Computed values

A sheet of beta-indium(II) selenide (2 ML) was studied in PBE+D3(BJ), where its cleaving energy equals 0.30 J/m^2. Within GGA-PBEsol, an intermetallic Co4Pd3(1 0 0) slab [C2/m] (15.6 Å thick) is found to have an average nearest-neighbor distance of 2.462 Å, a slab thickness between the outermost nuclei of 15.04 Å and a minimum distance between any two atoms of 2.358 Å. Within r2SCAN+rVV10, MgCdGe2O6 [R3] (remark: doubtful: it includes the strain energy of another functional's geometry) is found to have an E_f of -2.07 eV per atom. A sheet of WSSe [Imm2] (2 layers) was studied in PBE+D3(BJ), where its hole effective mass m_h* harmonically averaged over directions equals 1.044 mₑ. A neutral Si vacancy defect (next to 4 Ge) in SnSi2CGe2 [Imm2] (30-atom supercell) was studied in GGA-PBE, where its DOS near E_F (about ±0.4 eV) equals 0.204 states/eV per atom. Within mBJ, a Si-on-Sb substitution in LiZnSb (lithium zinc antimonide) [F-43m] (on 1 of 8 sublattice sites) (remark: doubtful) is found to have a net spin magnetization integrated over the cell of 0.323 μB and a max. atomic spin moment m_s of 0.022 μB. Within GGA-PBEsol, intermetallic MoNi [P4/mmm] is found to have a DOS near E_F (about ±0.2 eV) of 1.045 states/eV per atom, a mean Fermi speed of 3.982 10⁵ m/s, a G_VRH of 101.6 GPa, a VRH Young's modulus of 269.9 GPa, a second-order elastic constant C11 of 462.6 GPa and a second-order elastic constant C12 of 113.5 GPa. the thallium indium vanadium oxide TlInV2O6 [R3] was studied in PET-OMat-S (machine-learned potential), where its bulk modulus equals 9 GPa.